Computed values

1. tetragonal K4AgCl5 (I4, #79): DFT-PBEsol hole conductivity effective mass (directional harmonic mean) 1.983 mₑ, G_H 8.22 GPa, E_VRH 21.69 GPa, C11 37.97 GPa, C12 19.13 GPa
2. monoclinic InGa2Te3 (C2/m, #12): vdW-DF-cx hole conductivity effective mass (directional harmonic mean) 0.393 mₑ